Calculated properties

compound, symmetry, functional, formation energy [eV/atom]
hexagonal Zr5Ga3, P63/mcm, DFT-r2SCAN, -0.58
Mn6AlGe, P4/mmm, DFT-r2SCAN, -0.17
hexagonal CaZrPt2As2, P63/mmc, DFT-r2SCAN, -1.14
trigonal Mg2SCl2, P-3m1, r2SCAN+rVV10, -2.01